DFT results

* an isolated pair of neutral P and Kr atoms, lowest electronic state found, head-on collision, by centre-of-mass energy: scalar-relativistic CCSD(T) (remark: not checked against measurements) internuclear separation at closest approach for E = 1 eV 2.597 Å, internuclear separation at closest approach for E = 3 eV 2.056 Å, internuclear separation at closest approach for E = 10 eV 1.635 Å, internuclear separation at closest approach for E = 30 eV 1.345 Å, internuclear separation at closest approach for E = 100 eV 1.037 Å, internuclear separation at closest approach for E = 300 eV 0.752 Å
* isolated system of one neutral iron atom and one neutral ruthenium atom, lowest-energy state found, zero impact parameter, as a function of c.m. collision energy: scalar-relativistic CCSD(T) (remark: not checked against measurements; less sure, as one determinant describes the pair poorly) internuclear separation at closest approach for E = 1 eV 1.651 Å, internuclear separation at closest approach for E = 3 eV 1.565 Å, internuclear separation at closest approach for E = 100 eV 1.005 Å